DFT results

At the r2SCAN meta-GGA level, Ga$_2$Sc$_2$Te (R$\bar{3}$m) shows a resistivity temperature coefficient α at 300 K of 0.37 % per K, a volume resistivity at 77 K of 3.2 μΩ·cm, a resistivity of a 8 nm nanowire along the most favorable of the three axes at 300 K of 80 μΩ·cm, a current-weighted electron mean free path at 300 K of 21 nm, a Drude relaxation time at 300 K of 36 fs and a κ$_{el}$ at 300 K from the Wiedemann–Franz relation of 31 W/m-K. At the r2SCAN meta-GGA level, Ni$_2$PrB$_2$C (I4/mmm) shows a resistivity temperature coefficient α at 300 K of 0.42 % per K, a volume resistivity at 77 K of 1.9 μΩ·cm, a resistivity of a 8 nm nanowire along the most favorable of the three axes at 300 K of 25 μΩ·cm, a current-weighted electron mean free path at 300 K of 7.9 nm, a Drude relaxation time at 300 K of 13 fs and a κ$_{el}$ at 300 K from the Wiedemann–Franz relation of 45 W/m-K.